First-principles data

With r2SCAN+rVV10, we obtain for CaH2PbO2Br2(010) (Cm, No. 8) (thickness t = 7.8 Å) (remark: doubtful: it includes the strain energy of another functional's geometry) a surface energy of 0.49 J/m². Calculations on a (0001) slab of GaSb (gallium antimonide) (R-3m, No. 166) (thickness t = 14.2 Å) with r2SCAN+SOC (remark: doubtful: it includes the strain energy of another functional's geometry) yield a surface energy of 0.71 J/m². Calculations on SnZn2Au8(110) (C2/m, No. 12) (thickness t = 7.7 Å) with PET-OMAD-S (machine-learned potential) (remark: doubtful: the cells may differ in a second way, such as a distortion that only some of them made, so their differences needn't come from the stated change) yield a surface energy of 0.94 J/m². With PBEsol, we obtain for CdMgTe2(010) (C2/m, No. 12) (thickness t = 8.4 Å) a surface energy of 0.43 J/m². Calculations on PdHfSb(010) (Pnma, No. 62) (thickness t = 10.9 Å) with r2SCAN yield a surface energy of 1.16 J/m². With PBEsol, we obtain for the (10-10) surface of HgZnO2 (R-3m) (3.7 Å film) a surface energy of 1.07 J/m². Calculations on AlAg(001) (P2_1/m, No. 11) (thickness t = 6.6 Å) with HSE06 (remark: doubtful: it includes the strain energy of another functional's geometry) yield a surface energy of 0.78 J/m². With WC, we obtain for Sc2YN3(100) (Cmcm, No. 63) (thickness t = 17.1 Å) (remark: doubtful: it includes the strain energy of another functional's geometry) a surface energy of 1.60 J/m². With r2SCAN, we obtain for the (11-20) surface of Pt2AgB (R3m) (6.0 Å film) a surface energy of 1.31 J/m². Calculations on the (100) surface of MgPdGa (I4mm) (8.1 Å film) with MACE-MPA-0 (machine-learned potential) yield a surface energy of 1.11 J/m². Calculations on Rb4CsI5(001) (Immm, No. 71) (thickness t = 13.0 Å) with r2SCAN+D3(BJ)+SOC (remark: doubtful: it includes the strain energy of another functional's geometry) yield a surface energy of 0.23 J/m². Calculations on Zn2AgLa(100) (Pnma, No. 62) (thickness t = 10.5 Å) with r2SCAN yield a surface energy of 1.10 J/m².